DFT results

r2SCAN+rVV10 run on monoclinic barium silver nitride (BaAgN) in C2/m finished: elastic constant (C11) = 85.6 GPa, elastic constant (C12) = 46.0 GPa, elastic constant (C13) = 30.9 GPa, elastic constant (C22) = 72.9 GPa, elastic constant (C23) = 32.1 GPa, elastic constant (C33) = 50.2 GPa